DFT results

MgO₂Zn in P-6m2, No. 187 by r2SCAN meta-GGA -> conduction-band effective mass 0.28 mₑ
Ga₄GeS₄Si in R3m, No. 160 by r²SCAN+rVV10 -> conduction-band effective mass 0.40 mₑ
distorted infinite-layer CaFeO₂ by r2SCAN meta-GGA -> conduction-band effective mass 0.41 mₑ
Ba₃LaP₃ in R3c, No. 161 by r²SCAN+rVV10 -> conduction-band effective mass 0.67 mₑ
AcGaO3 in R-3c by r2SCAN meta-GGA -> conduction-band effective mass 0.34 mₑ
α-quartz germanium(IV) oxide by r2SCAN meta-GGA -> conduction-band effective mass 0.42 mₑ
NaMgP in Pnma by r2SCAN meta-GGA -> conduction-band effective mass 0.24 mₑ
AsBiBr₂Cd in P3m1, No. 156 by r2SCAN meta-GGA -> conduction-band effective mass 0.11 mₑ
Al₂GeS₂Si in P2₁/m, No. 11 by r2SCAN meta-GGA -> conduction-band effective mass 0.69 mₑ
O₄SbTa in C2/c, No. 15 by r2SCAN meta-GGA -> conduction-band effective mass 0.57 mₑ
Na3SbS3 in P213 by r2SCAN meta-GGA -> conduction-band effective mass 1.18 mₑ
InNaO₃Sr in C2/m, No. 12 by r2SCAN meta-GGA -> conduction-band effective mass 0.33 mₑ
CdO₆Sb₂ in P-31m, No. 162 by r2SCAN meta-GGA -> conduction-band effective mass 0.27 mₑ
Ag₃Se₂Tl in C2/m, No. 12 by r²SCAN+rVV10 -> conduction-band effective mass 0.31 mₑ
F₄K₃Tl in Pm-3m, No. 221 by r2SCAN meta-GGA -> conduction-band effective mass 0.74 mₑ
LiP₃Si₂ in Cc, No. 9 by r2SCAN meta-GGA -> conduction-band effective mass 0.35 mₑ